SnSi5C6 (space group P3m1), -1.5% (10-10) biaxial strain by DFT (r2SCAN) -> ΔE vs. the undeformed cell 8.493 meV per atom, direction-averaged in-plane stress σ_ip (positive for tension) -8.156 GPa
zinc-blende GaSb (space group F-43m), -3% uniaxial strain along [111] by rev-vdW-DF2 -> ΔE vs. the undeformed cell 7.124 meV per atom, stress along the uniaxial loading direction (positive for tension) -2.401 GPa